DFT results

Calculations on monoclinic Ga$_3$As$_2$Sb (Cm) (+0.8% uniaxial strain along [001]) with GGA-PBE yield a cell volume per atom of 26 Å³ per atom. Calculations on Ga2TeSe (R3m) with PBE+D3(BJ) (remark: without LO-TO splitting) yield a highest phonon wavenumber at q = 0 (without LO–TO splitting) of 288 cm-1. With vdW-DF2, we obtain for tetragonal SnSiO$_4$ (I4$_1$md) (remark: doubtful: it includes the strain energy of another functional's geometry) an E$_{form}$ of -1.9 eV atom⁻¹. Calculations on orthorhombic GaAlPSb (Pmm2) with GGA-PBEsol yield a polycrystalline shear modulus in the Voigt-Reuss-Hill approximation of 37.09 GPa and a Young's modulus (Voigt–Reuss–Hill average) of 93.69 GPa.